{"compound": "Ta2N", "space_group": "P-3m1", "system": "free-standing 1.78 nm thick (10-10) film, 20 atomic layers, both faces Ta-terminated and cut 0.89 Å above the next Ta layer", "method": "PBEsol on rescaled r2SCAN geometries", "remark": "functionals differ widely on its moments", "largest atomic moment, m_max [μ_B]": 0.00}
{"compound": "Co", "space_group": "P63/mmc", "system": "free-standing 1.34 nm diameter [0001] nanowire, 54 atoms per repeat", "method": "DFT-PBEsol", "remark": "a lower magnetic state may have been missed", "largest atomic moment, m_max [μ_B]": 1.82, "minimum atomic magnetic moment m_min (negative when opposite to the largest moment) [μ_B]": 1.53, "sum of local magnetic moments per 54-atom cell [μ_B]": 90.42}
{"compound": "copper", "space_group": "No. 225", "system": "decohesion at a (111) layer of manganese atoms substituting for copper, Mn coverage of the plane 18.09 atoms nm⁻² or 1 per primitive 1×1 cell, no net cell charge, cleavage through a 2.06 Å interlayer gap", "method": "DFT (r2SCAN)", "maximum local magnetic moment at a rigid opening of 2.2 Å [μ_B]": 3.53, "maximum local magnetic moment at large rigid separation [μ_B]": 3.54}
{"compound": "Al3Ir", "space_group": "P63/mmc", "system": "free-standing 0.98 nm diameter [0001] nanowire, 38 atoms per repeat, as Al28Ir10", "method": "DFT (r2SCAN)", "remark": "partly reconstructed from the ideal cut; magnetic here, unlike the bulk, perhaps spuriously; another spin state competes", "largest atomic moment, m_max [μ_B]": 0.08, "minimum atomic magnetic moment m_min (negative when opposite to the largest moment) [μ_B]": 0.00, "sum of local magnetic moments per 38-atom cell [μ_B]": 0.36}
{"compound": "tantalum(III) nitride", "space_group": "No. 187", "system": "substrate-free layer, 3.03 nm thick, parallel to the (0001) plane, 21 atomic planes thick, tantalum outermost on each side", "method": "DFT (r2SCAN)", "remark": "magnetic here, unlike the bulk, perhaps spuriously; functionals differ widely on its moments; another spin state competes", "largest atomic moment, m_max [μ_B]": 0.21, "minimum atomic magnetic moment m_min (negative when opposite to the largest moment) [μ_B]": 0.00, "sum of local magnetic moments per 21-atom cell [μ_B]": 0.44}
{"compound": "Ti", "space_group": "P63/mmc", "system": "free-standing 0.76 nm thick (10-10) film, 6 atomic layers, both faces Ti-terminated and cut 0.85 Å above the next layer", "method": "DFT (r2SCAN)", "remark": "a lower magnetic state may have been missed; the relaxation wasn't fully converged; magnetic here, unlike the bulk, perhaps spuriously; functionals differ widely on its moments", "largest atomic moment, m_max [μ_B]": 1.17, "minimum atomic magnetic moment m_min (negative when opposite to the largest moment) [μ_B]": -0.04, "sum of local magnetic moments per 6-atom cell [μ_B]": 2.24}
{"compound": "hafnium(III) nitride", "space_group": "No. 225", "system": "free-standing [110] nanowire (d = 1.28 nm), 36-atom Hf18N18 repeat unit", "method": "RPBE on rescaled r2SCAN geometries", "remark": "another spin state competes", "largest atomic moment, m_max [μ_B]": 0.38, "minimum atomic magnetic moment m_min (negative when opposite to the largest moment) [μ_B]": -0.37, "sum of local magnetic moments per 36-atom cell [μ_B]": 0.35}
{"compound": "Al2Sc", "space_group": "No. 227", "system": "free-standing [110] nanowire (d = 0.8 nm), 15-atom Al10Sc5 repeat unit", "method": "DFT (r2SCAN)", "remark": "magnetic here, unlike the bulk, perhaps spuriously", "largest atomic moment, m_max [μ_B]": 0.49, "minimum atomic magnetic moment m_min (negative when opposite to the largest moment) [μ_B]": -0.01, "sum of local magnetic moments per 15-atom cell [μ_B]": 1.68}